Simulation summary

r²SCAN+SOC gives a neutral Ca-on-Sb antisite defect (9-fold site) in CaCu6Sb4 in P3, no. 143 (pure-element reservoirs, 33-atom supercell) (remark: doubtful: it includes the strain energy of another functional's geometry) a formation energy of -1.51 eV.
DFT-HSE06 gives a (100) slab of MgRh2Ni in I-4m2, no. 119 (3.7 Å thick film) (remark: doubtful: it includes the strain energy of another functional's geometry) a surface formation energy of 1.67 J m-2.
DFT-PBEsol predicts that a (100) film of CaAu2GaAl (about 8 Å thick, with Mg for the outermost Al) has an average DOS within approximately ±0.2 eV of the Fermi level of 0.579 states/eV per atom.
DFT-PBEsol predicts that a (11-20) slab of PbSnSe2 in R-3m, no. 166 (8.5 Å thick film) has a surface formation energy of 0.33 J m-2.
DFT-PBEsol gives Rb2PoCl6 in I4/m, no. 87 (remark: without LO-TO splitting) a highest phonon wavenumber at q = 0 (without LO–TO splitting) of 282 cm-1.
DFT-HSE06 gives a neutral Al-on-Ga antisite defect in ScZnGaAl in Pmmm, no. 47 (32-atom simulation cell) an average DOS within approximately ±0.4 eV of the Fermi level of 0.251 states/eV per atom.
DFT-HSE06 predicts that a (11-20) slab of Mo3Ru2Ni in P-6m2, no. 187 (4.1 Å thick film) has a computed bandgap of 0.00 eV.
DFT-PBEsol predicts that a (100) thin film of Rh2Ge (thickness: approx. 11 Å) has a lattice parameter along the a axis of 4.002 angstrom, a b-axis lattice constant of 7.575 angstrom, a mean nearest-neighbour distance of 2.473 angstrom and a vertical distance between the top and bottom atoms of 10.08 angstrom.
DFT-r2SCAN predicts that the (100) surface of MnFe2Ni3 in C2/m (11.1 Å film) has a total magnetic moment per atom of 2.02 μB/atom.
HISS gives MgSn4ZnO6 in Cm, no. 8 a computed direct band gap of 1.888 eV and a directional harmonic mean hole mass ⟨1/m_h*⟩⁻¹ of 0.564 mₑ.
r²SCAN+D3(BJ)-ATM predicts that a neutral Ga vacancy in YPt4GaAl2 in R-3m (32-atom cell) has an average DOS within approximately ±0.4 eV of the Fermi level of 0.315 states/eV per atom.
DFT-PBEsol predicts that Au-site Pd (site 1 of 2) in AuIn2 in P31m, no. 157 (1-in-9 replacement) has an average DOS within approximately ±0.4 eV of the Fermi level of 0.414 states/eV per atom.
MS-PBEl predicts that Co substituting for As (5-fold site) in Y2Ni4GeAs3 in P-4m2 (16.7% Co) has an average DOS within approximately ±0.4 eV of the Fermi level of 0.543 states/eV per atom, a spin polarisation near the Fermi level of -6.64 %, a total spin moment m_s of the cell of 2.711 μB and a highest spin moment of any atom of 1.935 μB.
r²SCAN+rVV10+SOC predicts that Bi-site Sn in CaScBi2 in R-3m, no. 166 (1-in-14 replacement) has an average DOS within approximately ±0.4 eV of the Fermi level of 0.334 states/eV per atom.
DFT-PBEsol predicts that Fe2Co3Pd3 in P-4m2 has an average DOS within approximately ±0.4 eV of the Fermi level of 0.846 states/eV per atom, a spin polarisation near the Fermi level of -55.42 % and a highest spin moment of any atom of 3.047 μB.
PET-OMat-S (machine-learned potential) predicts that a neutral Ge vacancy (site 4 of 8) in Ge2Si in Cm, no. 8 (in the germanium-rich limit, using a cell of 72 atoms) has a formation energy of 2.59 eV.
DFT-HSE06 gives Ge-site Ta (6-fold site) in monoclinic CaGe2O5 (1-in-8 replacement) a computed widest gap in the density of states around E_F of 4.424 eV and a computed HOMO-LUMO energy gap ΔE_HL of 0.000 eV.
DFT (LDA) predicts that Heusler NbCo2Al in Fm-3m, no. 225 has a total magnetic moment per atom of 0.45 μB/atom. Experiment gives it a saturation moment per atom of 0.338 μB (at 4.2 or 5 K).
r²SCAN+rVV10 predicts that Hf3Ge2 in P4/mbm has an average DOS within approximately ±0.4 eV of the Fermi level of 0.603 states/eV per atom.
DFT-PBEsol predicts that a neutral C vacancy (site 1 of 2) in NbC in P63/mmc, no. 194 (in the niobium-rich limit, using a cell of 48 atoms) has a formation energy of -0.69 eV.
HSEsol gives Mo-site Ta (8-fold site) in Mo6Cr7 in R-3m, no. 166 (1-in-24 replacement) an average DOS within approximately ±0.4 eV of the Fermi level of 0.704 states/eV per atom.
DFT (LDA) gives a (100) slab of CdZn2SSe2 in I-4m2, no. 119 (8.0 Å thick film) an electron affinity (EA) of 4.08 eV.
DFT (LDA) predicts that a substitutional Sb dopant (site 1 of 2) in 4H-Ag in P63/mmc, no. 194 (1-in-36 replacement) (remark: doubtful: it includes the strain energy of another functional's geometry) has a substitutional energy of 0.02 eV.
HSEsol gives a (11-20) slab of HfZrNb2N4 in P3m1, no. 156 (6.1 Å thick film) (remark: doubtful: it includes the strain energy of another functional's geometry) a surface formation energy of 2.77 J m-2.
DFT-PBEsol predicts that Ti-site Co (15-fold site) in Ti5Si3 in P63/mcm, no. 193 (1-in-20 replacement) has a substitutional energy of 1.53 eV.
r²SCAN+rVV10 gives neutral interstitial Cu in Cs3CoCl5 in I4/mcm, no. 140 (36-atom simulation cell) a total spin moment m_s of the cell of 11 μB and a highest spin moment of any atom of 2.537 μB.
r²SCAN+D3(BJ) gives AlSiP3 in Pnma, no. 62 a computed direct band gap of 1.532 eV.
PET-MAD-S 1.6 (machine-learned potential) gives a neutral Mg-on-Sb antisite (4-fold site) in Sr2MgIr4Sb3 in P-4m2 (30-atom cell, from the pure elements) a formation energy of 1.37 eV.
HISS+SOC predicts that a (100) slab of Cd2ZnTe3 in C2, no. 5 (20.2 Å thick film) has a computed direct band gap of 2.014 eV.
DFT-HSE06 gives the (100) surface of Pb2HfRuO6 in I4/m (8.5 Å film) a total magnetic moment per atom of 0.20 μB/atom.
WC predicts that Cu substituting for Zn in SrPt2ZnIn in I-4m2 (1 in 5) has an average DOS within approximately ±0.4 eV of the Fermi level of 0.424 states/eV per atom.
DFT-HSE06 gives Pt-site Al in Ca2PtSi in R3m, no. 160 (1-in-7 replacement) an average DOS within approximately ±0.4 eV of the Fermi level of 0.499 states/eV per atom.